Within DFT (r2SCAN), tetragonal Ba2AtBrF2 (No. 99) is found to have a r2SCAN gap without SOC of 4.53 eV.